DFT results

Formula; Space group; Case; Method; Mean atomic volume [Å³/atom]
P4SeO7; P-1; at 4 GPa; rev-vdW-DF2; 13.2
Mg2La3Sn; Cmmm; -1.2% uniaxial strain along [010]; BEEF-vdW; 31.1